Simulation summary

Bi2AgLiI8 (C2/m, No. 12) was studied in DFT-r2SCAN, where its volume equals 39.7 Å³ per atom.